With r²SCAN, we obtain for AgGa₂Ge (space group P4/mmm) (remark: doubtful: it relaxed to a cell whose proportions differ from the given one's by over 8%) a mean atomic volume of 18.0 Å³/atom. Calculations on YPd₅Ge (space group P4/mmm) with GGA-PBEsol yield a calculated energy band gap of 0.00 eV.